Calculated properties

- Ag2AlBZrO6 (space group R3m): DFT-PBE ρ_calc 4.957 g/cc, average distance from each atom to its closest neighbor 1.797 Å, length of lattice vector a 5.566 Å, lattice constant c 16.51 Å, mean distance between the Ag site and its first-shell neighbors 2.829 Å
- ideal β-cristobalite GeO2 (space group Fd-3m): DFT (r2SCAN) ρ_calc 2.788 g/cc, average distance from each atom to its closest neighbor 1.717 Å, length of lattice vector a 7.929 Å, average Ge-site bond length (4 nearest neighbors) 1.717 Å; vs experiment: GeO2 (phase not stated): density = 4.25 g/cm³
- B6N5Sb (space group P-62m): rev-vdW-DF2 ρ_calc 3.249 g/cc, average distance from each atom to its closest neighbor 1.543 Å, length of lattice vector a 4.739 Å, average Sb-site bond length (3 nearest neighbors) 1.958 Å
- WVO4 (space group Cmmm), (010)-layered antiferromagnetic order: DFT-PBE ρ_calc 7.631 g/cc, average distance from each atom to its closest neighbor 1.967 Å
- fluorite-type SnO2 (space group Fm-3m): DFT-PBEsol ρ_calc 7.592 g/cc, average distance from each atom to its closest neighbor 2.204 Å, length of lattice vector a 5.090 Å, average Sn-site bond length (8 nearest neighbors) 2.204 Å; vs experiment: SnO2 (phase not stated): density = 6950 kg/m³ (tetragonal)
- ordered In0.5Al1.5O3 (space group R3): DFT-PBE ρ_calc 4.978 g/cc, average distance from each atom to its closest neighbor 1.911 Å, length of lattice vector a 5.005 Å, lattice constant c 13.46 Å, average In-site bond length (6 nearest neighbors) 2.193 Å
- Ta5CrC6 (space group C2/m): DFT-PBEsol ρ_calc 13.36 g/cc, average distance from each atom to its closest neighbor 2.176 Å, length of lattice vector a 5.393 Å, b 9.347 Å, lattice constant c 5.381 Å, β (conventional cell) 109.5 degrees
- RhCo (space group R-3m): DFT-PBEsol ρ_calc 11.07 g/cc, average distance from each atom to its closest neighbor 2.555 Å, length of lattice vector a 2.605 Å, lattice constant c 12.39 Å, average Rh-site bond length (12 nearest neighbors) 2.580 Å
- Ba3GeTe4 (space group Pm-3m): DFT-PBEsol ρ_calc 5.272 g/cc, average distance from each atom to its closest neighbor 3.396 Å, length of lattice vector a 6.793 Å, average Te-site bond length (6 nearest neighbors) 3.396 Å
- alpha-As: DFT-PBEsol ρ_calc 5.965 g/cc, average distance from each atom to its closest neighbor 2.532 Å, length of lattice vector a 3.782 Å, lattice constant c 10.10 Å, average As-site bond length (6 nearest neighbors) 2.776 Å; vs experiment: density = 5.7 g/cm³ (trigonal, 298 K), a = 3.76, c = 10.55 Å (α (A7), hexagonal axes)
- Ga3AlN2Sb2 (space group Cm): DFT-PBEsol ρ_calc 5.751 g/cc, average distance from each atom to its closest neighbor 2.122 Å, length of lattice vector a 12.12 Å, b 3.644 Å, lattice constant c 6.732 Å, β (conventional cell) 99.61 degrees
- Mo2HfCN2 (space group I4/mmm): DFT-PBEsol ρ_calc 10.73 g/cc, average distance from each atom to its closest neighbor 2.123 Å, length of lattice vector a 3.129 Å, lattice constant c 12.98 Å, average Mo-site bond length (6 nearest neighbors) 2.187 Å
- TiSiC2 (space group P3m1): DFT-PBEsol ρ_calc 3.572 g/cc, average distance from each atom to its closest neighbor 1.937 Å, length of lattice vector a 3.187 Å, lattice constant c 15.85 Å, average Ti-site bond length (4 nearest neighbors) 2.003 Å
- MnPd (space group R-3m): DFT-PBE (remark: not the ground state) ρ_calc 8.805 g/cc, average distance from each atom to its closest neighbor 2.699 Å, length of lattice vector a 2.872 Å, lattice constant c 12.78 Å, average Mn-site bond length (12 nearest neighbors) 2.786 Å
- ilmenite CdSnO3 (space group R-3): DFT (r2SCAN) ρ_calc 7.071 g/cc, average distance from each atom to its closest neighbor 2.092 Å, length of lattice vector a 5.490 Å, lattice constant c 15.07 Å, d_min(Sn–any atom) 2.056 Å; vs experiment: a = 5.453, c = 14.96 Å (ilmenite, 298 K); CdSnO3 (perovskite type, Pnma): density = 7.615 g/cm³ (X-ray cell volume)
- NbOS (space group Cmmm): DFT-PBE ρ_calc 4.989 g/cc, average distance from each atom to its closest neighbor 2.191 Å, length of lattice vector a 6.790 Å, b 8.623 Å, lattice constant c 3.205 Å, average S-site bond length (3 nearest neighbors) 2.450 Å